| Formula | Space group | System | Method | Remark | Result |
|---|---|---|---|---|---|
| Rb$_{3}$Np(PO$_{4}$)$_{2}$ | C2/m | - | r2SCAN | - | electron mass (at 12° from the normal to the bc plane) 13 m_e; electron mass (along b) 15 m_e; electron mass (at 12° from c) 26 m_e |
| Ca$_{2}$NiRh$_{3}$Sb$_{4}$ | P$\bar{4}$m2 | - | r2SCAN | - | permittivity at 633 nm (ε1) -3.5; permittivity at 633 nm (ε2) 9.3 |
| Nd$_{2}$Ni$_{2}$In | P4/mbm | - | r2SCAN | - | elastic constant (C11) 107 GPa; elastic constant (C12) 58.7 GPa; elastic constant (C13) 63.7 GPa; elastic constant (C33) 104 GPa; elastic constant (C44) 44.0 GPa; elastic constant (C66) 40.1 GPa |
| Au$_{2}$AgSb | Pmc2$_{1}$ | - | HSE06 | - | calculated band gap 0.00 eV |
| YRhPt$_{4}$ | Cmmm | - | r2SCAN | - | mean Bader charge (Y) 1.96 e; mean Bader charge (Rh) -0.07 e; mean Bader charge (Pt) -0.47 e |
| Fe$_{4}$PdPt | F$\bar{4}$3m | - | r2SCAN | - | sizes of spin moments (with spin-orbit coupling, Fe) 2.90 μB; sizes of spin moments (with spin-orbit coupling, Pd) 0.32 μB; sizes of spin moments (with spin-orbit coupling, Pt) 0.38 μB; net spin moment (with spin-orbit coupling) 11.94 μB per formula unit |
| VBAsO | P4/nmm | - | r2SCAN | elastically unstable | elastic constant (C11) 135 GPa; elastic constant (C12) 94.3 GPa; elastic constant (C13) 18.8 GPa; elastic constant (C33) 65.4 GPa; elastic constant (C44) -16.2 GPa; elastic constant (C66) 43.3 GPa |
| C$_{14}$H$_{15}$BrClN$_{3}$O$_{3}$ | P$\bar{1}$ | - | r2SCAN+rVV10 | - | volume 9.9 Å³/atom |
| YB3O6 | Ibam | - | r2SCAN | - | gap slope with pressure 39.9 meV/GPa; calculated gap slope with log volume -5.95 eV; calculated least direct gap slope with log volume -6.54 eV; hydrostatic bulk modulus 149 GPa |
| V3CrMn4 | P4/mmm | - | r2SCAN | - | plasma frequency 4.36 eV; rms Fermi velocity 4.65 ×10⁵ m/s; resistivity times mean free path 14.2 ×10⁻¹⁶ Ω m²; lowest plasma frequency 4.25 eV; highest plasma frequency 4.56 eV; resistivity times mean free path along best axis 14.2 ×10⁻¹⁶ Ω m² |
| SnBiP | C2/m | - | r2SCAN+rVV10 | - | states at the Fermi level per eV per atom of its element (Sn 5s) 0.12; states at the Fermi level per eV per atom of its element (Sn 5p) 0.29; states at the Fermi level per eV per atom of its element (Bi 6s) 0.043; states at the Fermi level per eV per atom of its element (Bi 6p) 0.51; states at the Fermi level per eV per atom of its element (P 3p) 0.18 |
| NbVAu | Fmm2 | - | r2SCAN | - | resistivity times mean free path along worst axis 18.3 ×10⁻¹⁶ Ω m² |
| Ca11SnSb9 | Iba2 | 121Sb Mössbauer spectrum | r2SCAN+rVV10 | - | mean isomer shift against InSb 0.76 mm/s |
| Ca$_{6}$Zn$_{2}$O | P2$_{1}$/c | - | r2SCAN | - | plasma frequency 2.46 eV; rms Fermi velocity 3.13 ×10⁵ m/s; resistivity times mean free path 28.1 ×10⁻¹⁶ Ω m²; lowest plasma frequency 2.11 eV; highest plasma frequency 2.68 eV; resistivity times mean free path along best axis 24.2 ×10⁻¹⁶ Ω m² |
| KPuF$_{6}$ | P$\bar{3}$1c | - | r2SCAN | - | net moment 0.38 μB/atom |
| RbBa2USe5 | Immm | - | r2SCAN+rVV10 shifted to the HSE06 gap | - | refractive index at 589 nm (along a) 2.86; refractive index at 589 nm (along b) 2.80; refractive index at 589 nm (along c) 2.86 |
| TaP$_{4}$ | C2/c | - | r2SCAN | - | permittivity at 633 nm (ε1) 9.0; permittivity at 633 nm (ε2) 13 |
| SrMg$_{2}$Pt$_{3}$ | P6/mmm | - | r2SCAN | - | elastic constant (C11) 171 GPa; elastic constant (C12) 61.7 GPa; elastic constant (C13) 70.8 GPa; elastic constant (C33) 193 GPa; elastic constant (C44) 44.3 GPa |
| GdFe$_{2}$Ge$_{2}$ | I4/mmm | - | r2SCAN | - | permittivity at 633 nm (ε1) 0.01; permittivity at 633 nm (ε2) 17 |
| LaYPt | P4/nmm | - | r2SCAN | - | shear modulus 10.1 GPa; Young's modulus 28.9 GPa; Poisson ratio 0.43; density 8.37 g/cm³; hydrostatic bulk modulus 64.1 GPa; universal anisotropy index 7.9 |
| La$_{2}$AgZn$_{5}$ | Cmcm | - | r2SCAN | - | colour CIELAB (L*) 81; colour CIELAB (a*) 1; colour CIELAB (b*) 1; colour CIELAB (C*) 2 |
| Ag5ZnGa6 | C2/m | - | r2SCAN | - | states at the Fermi level 0.31 per eV per atom |
| BiFe$_{2}$InO$_{6}$ | R3 | - | r2SCAN+U | - | sizes of spin moments (with spin-orbit coupling, Fe) 3.91 μB |
| LaGa2Sb | P4/mmm | - | r2SCAN | metallic, and in good metals electrons carry most of the heat | bulk over shear modulus 1.58; longitudinal sound speed 4.00 km/s; transverse sound speed 2.34 km/s; mean sound speed 2.60 km/s; Debye temperature 267 K; minimum lattice thermal conductivity 0.58 W/(m K) |
| BaCaAuBi | F$\bar{4}$3m | - | r2SCAN+rVV10 shifted to the HSE06 gap | - | refractive index at long wavelengths 4.78; electronic permittivity 22.9; refractive index at 589 nm 4.03; onset of direct absorption at 1 per μm 1.03 eV; calculated onset above band gap 0.40 eV; onset of direct absorption at 10 per μm 1.03 eV |
| Sr$_{5}$Zr$_{3}$F$_{22}$ | P2$_{1}$2$_{1}$2 | - | r2SCAN | - | shear modulus 35.0 GPa; Young's modulus 91.5 GPa; Poisson ratio 0.31; density 4.63 g/cm³; hydrostatic bulk modulus 77.4 GPa; universal anisotropy index 0.61 |
| ordered In$_{3.5}$Ga$_{1.5}$Sn | P2/m | - | r2SCAN | - | plasma frequency 5.28 eV; rms Fermi velocity 8.47 ×10⁵ m/s; resistivity times mean free path 15.9 ×10⁻¹⁶ Ω m²; lowest plasma frequency 4.58 eV; highest plasma frequency 6.04 eV; resistivity times mean free path along best axis 12.7 ×10⁻¹⁶ Ω m² |
| Nb$_{3}$PtC | Cmcm | - | r2SCAN | - | elastic constant (C11) 308 GPa; elastic constant (C12) 195 GPa; elastic constant (C13) 184 GPa; elastic constant (C22) 313 GPa; elastic constant (C23) 162 GPa; elastic constant (C33) 411 GPa |
| Fr$_{2}$HfTe$_{3}$O$_{12}$ | R$\bar{3}$m | - | r2SCAN | - | electron density of states mass 0.40 m_e; effective density of conduction states at 300 K 6.4e+18 per cm³; distance to the next conduction band 3.17 eV; hole mass 2.9 m_e; hole density of states mass 8.4 m_e; effective density of valence states at 300 K 6.1e+20 per cm³ |
| Ba$_{7}$Ga$_{10}$ | R$\bar{3}$m | - | r2SCAN | - | shear modulus 24.3 GPa; Young's modulus 58.7 GPa; Poisson ratio 0.21; density 5.58 g/cm³; hydrostatic bulk modulus 33.3 GPa; universal anisotropy index 0.09 |
| La$_{6}$CoTe$_{2}$ | P$\bar{6}$2m | - | r2SCAN+rVV10 | - | electrons per atom (filled shells, Te 5s) 1.6; band centre from the Fermi level (filled shells, Te 5s) -12.07 eV; electrons per atom (filled shells, Te 5p) 4.2; band centre from the Fermi level (filled shells, Te 5p) -3.97 eV |
| La$_{2}$MnIr$_{3}$ | R$\bar{3}$m | - | r2SCAN | - | states at Fermi level with spin-orbit coupling 0.65 per eV per atom; cohesive energy with spin-orbit coupling 5.72 eV/atom |